{"compound": "lanthanum iron cobalt silicide La₂FeCoSi₂", "space_group": "P4̄m2", "system": "Au_Co center, 1-in-4 replacement", "method": "SevenNet-l3i5 (machine-learned potential)", "substitutional energy [eV]": 0.84}
{"compound": "Ga₂Al₄PAs₅", "space_group": "Cm", "system": "Sb_As center (site 1 of 5), 1-in-15 replacement", "method": "PBE+D3(BJ)", "remark": "doubtful: it includes the strain energy of another functional's geometry", "substitutional energy [eV]": 0.89}
{"compound": "MoWSe4", "space_group": "P-6m2", "system": "S substituting for Se (next to 3 Mo), 1 in 16", "method": "LDA", "remark": "doubtful: it includes the strain energy of another functional's geometry", "substitutional energy [eV]": -0.53}
{"compound": "A-lanthanum oxide", "system": "F_O center (6-fold site), biaxial ε_∥ = +1.5% on (0001), doping level 1/18", "method": "PBE+D3", "remark": "doubtful: it includes the strain energy of another functional's geometry", "substitutional energy [eV]": 0.60}